DFT results

[r2SCAN meta-GGA] O₇ReSm₃ [Amm2, No. 38] (remark: 4f levels left out): energy above hull (E_hull) = 29 meV per atom, crystal density = 8.25 g/cm^3, total moment (4f moments not included) = 0.00 μB per formula unit
[r2SCAN meta-GGA] Al₂MgO₆Sn [R3, No. 146]: energy above hull (E_hull) = 69 meV per atom, energy of cohesion = 5.69 eV atom⁻¹, crystal density = 5.01 g/cm^3, SOC-corrected formation energy = -2.768 eV atom⁻¹